First-principles data

## amorphous indium-zinc oxide (1:3 In:Zn), O atom (bonded to 4 Zn; 2.84 Å from the defect) at an O vacancy with one H 3.2 Å away (charge -1; as H on metal; the missing O was bonded to 4 Zn; the metals nearest to the vacant site are Zn at 1.5 Å, Zn at 1.6 Å, Zn at 2.0 Å, Zn at 2.7 Å and Zn at 3.2 Å)
HSE06 on r2SCAN geometries results
remark: such values missed their lab check; a learned potential made the glass; it may ionize in a larger cell; metals trap two of the electrons, and in HSE06 such forms are almost never as stable as charge +1; the sign means little, as η is near 1
NQCC C_Q for ¹⁷O: -2.20 MHz

## clean (0001) surface of ruthenium, band of the up-and-down vibration of H bonded to three Ru (one mode per cell) at the reacting site after the step RuCp2 → C10H9Ru* + H* (RuCp2 dissociates at a C-H bond of a ring), 1.0 nm² cell
r2SCAN+rVV10 results
remark: not checked against measurements; the product may have lower forms
I_IR per cell (E ⊥ surface): 0.0 km/mol

## individual In adatom on the bare Ta-terminated (0001) face of θ-phase TaN
transition-state theory on r2SCAN+rVV10 with rev-vdW-DF2's prefactor results
remark: this method missed its lab check on barriers; the program warned about an electronic state; the slab's magnetism may be an artefact; only a scale, as the barrier is under 3 kT
hopping rate per path in the easiest direction at 250 °C: 1.2e+11 s⁻¹
hopping rate per path in the easiest direction at 400 °C: 2.1e+11 s⁻¹

## gas-phase conversion of W(CH3O)F5 to W(CH3O)2F4 via protonolysis by CH3OH with release of HF
r2SCAN-D4//ωB97X-D3(BJ) results
remark: the same calculation in ωB97M-V missed its lab check on activation energies
ΔH‡ (298 K, singlet path, vs. separated reactants): 39.6 kJ/mol